Computed values

Q: What does transition-state theory on rev-vdW-DF2//r2SCAN+rVV10 (no better than guessing on published processes) give for the initial uptake of tricarbonyl(2,3-dimethylbutadiene)ruthenium with no inhibitor on bare NiAl(110) versus methylated amorphous SiO2 (a model of SiOCH), with 2.8 Si-CH3 and 1.4 OH per nm² (precursor partial pressure 10 Pa) (remark: this method missed its lab check on sticking probabilities; first steps on ideal surfaces, not a film's selectivity; one patch of a glass that a learned potential made; the slab may have a lower form; this approach missed its lab check on selectivity; uptake on NiAl(110) may be too high; uptake on SiOCH may be too low)?
A: The log10 of the uptake rate on NiAl(110) over that on SiOCH at 150 °C is 14.3.